DFT results

## Cu2Pt, (001) thin film, about 11 Å thick, with Fe for the outermost Cu
HSEsol results
net magnetic moment: 0.66 μB/atom

## In2Ni2Ca (I4/mmm), neutral Ca_Ni, 25-atom cell
r2SCAN results
largest shift of a host atom: 0.947 Å

## Sc3Pd2Zn (P4/mmm)
r²SCAN+SOC results
remark: doubtful: it includes the strain energy of another functional's geometry
formation energy: -0.77 eV/atom

## ordered TaW0.5Mo1.5N2 (P4mm), (110) facet, 8.5 Å film
r²SCAN+SOC results
remark: doubtful: it includes the strain energy of another functional's geometry
surface energy: 2.23 J/m2

## AlPt6Ta (P4/mmm)
r2SCAN results
lattice constant a: 3.942 Å
lattice constant c: 7.832 Å

## AlWNb4 (C2/m)
HSE06 results
formation energy: -0.08 eV/atom

## TiTl2LiCl6 (R-3), (10-10) facet, 8.0 Å film
LDA results
remark: doubtful: it includes the strain energy of another functional's geometry
surface energy: 0.49 J/m2

## Zr7C3N4 (Cm)
r2SCAN results
density of states within about 0.4 eV of the Fermi level: 0.228 states/eV per atom

## Au3Pt (P-6m2)
r²SCAN+SOC results
density of states within about 0.2 eV of the Fermi level: 0.376 states/eV per atom
mean Fermi velocity: 8.827 10⁵ m/s

## Cu2CaO3 (Pmmn), (100) facet, 4.1 Å film
PBEsol results
ionization energy: 4.79 eV

## AuRhV3 (I4mm), Co_Rh, 1 in 5
PBEsol results
density of states within about 0.4 eV of the Fermi level: 0.925 states/eV per atom

## LiF2H (R-3m), neutral F vacancy, 32-atom cell, from the pure elements
r2SCAN results
formation energy: 6.56 eV

## K3InP2 (C2/c), S substituting for P, 1 in 8
r2SCAN results
substitution energy: -0.66 eV

## Sn2Ag2Ba3 (C2/m), (010) facet, 9.9 Å film
PBEsol results
density of states within about 0.2 eV of the Fermi level: 0.629 states/eV per atom

## MoTi4 (I4/m), (110) facet, 10.1 Å film
SCAN+rVV10 results
density of states within about 0.2 eV of the Fermi level: 1.399 states/eV per atom

## BiSr4Te3 (Pm-3m)
r2SCAN results
lattice constant a: 6.736 Å